DFT results

| Crystal | Space group | Method | Result |
|---|---|---|---|
| Sr2ZnAs | Amm2 | r2SCAN+rVV10 | volume-normalised absorption cross-section of a small spherical particle in water over 400–700 nm 14 μm²/μm³; volume-normalised absorption cross-section of a small spherical particle in water over 700–1350 nm 8.3 μm²/μm³ |
| ordered CoGa₀.₇₅Al₀.₂₅ | P4/mmm | r2SCAN meta-GGA | relative change in magnetic moment per unit volumetric strain, (dM/M)/(dV/V) 2.87; inverse volume compressibility 185 GPa |
| Ag₂PdSnF₈ | P1̄ | r2SCAN meta-GGA | distance between the nearest palladium and fluorine atoms 1.95 Å; distance between the nearest tin and fluorine atoms 1.95 Å; distance between the nearest silver and fluorine atoms 2.34 Å |
| Mg₂RuGe | P6₃/mmc | r2SCAN meta-GGA | interband ε_2 at 3 eV 8.4; interband ε_2 at 5 eV 8.0 |
| La2MgAu4Si3 | P-4m2 | r2SCAN meta-GGA | Drude plasma frequency 4.26 eV; r.m.s. Fermi speed 6.36 ×10⁵ m/s; ρ_0λ product 18.4 ×10⁻¹⁶ Ω m²; lowest Drude plasma frequency 3.94 eV; largest intraband plasma frequency 4.41 eV; product of resistivity and electron mean free path along the most favourable axis 16.4 ×10⁻¹⁶ Ω m² |
| Sc₆NbAl₃ | P2₁/m | r2SCAN meta-GGA | Bader volume averaged over Sc sites 13.9 Å3; Bader volume averaged over Nb sites 33.0 Å3; Bader volume averaged over Al sites 30.2 Å3 |
| Ti3NbMn4 | Pmmm | r2SCAN meta-GGA | computed band gap 0.00 eV |
| Pd₉PtIn₂ | P4/mmm | r2SCAN meta-GGA | optical reflectivity R at 450 nm 60 %; optical reflectivity R at 550 nm 62 %; optical reflectivity R at 633 nm 66 %; optical reflectivity R at 650 nm 67 % |
| Hf4CuIn | P4/mmm | r2SCAN meta-GGA | mean Bader charge on hafnium atoms 0.53 e; mean Bader charge on copper atoms -1.26 e; mean Bader charge on indium atoms -0.86 e |
| AgZn2Al3 | Cmc21 | r2SCAN meta-GGA | hyperbolic window width 0.00 eV; mean imaginary part of the interband dielectric function from 800 to 2500 nm 55 |
| Nb2WMo2 | Cmcm | r2SCAN meta-GGA | W-site V_zz 3.63 ×10²¹ V/m²; η_Q(W) 0.09 |
| HfFeAl₂ | P2₁/m | r2SCAN meta-GGA | net magnetic moment μ 0.00 μB per atom |